DFT results

Calculations on the HCHO/Ir(100) adsorption system with optB88-vdW//rev-vdW-DF2 (remark: the same calculation in rev-vdW-DF2 missed its lab check) yield an E_ads (negative if bound) of -1.37 eV and an energy of formation from CH4(g), H2O(g) and H2(g) of 0.90 eV.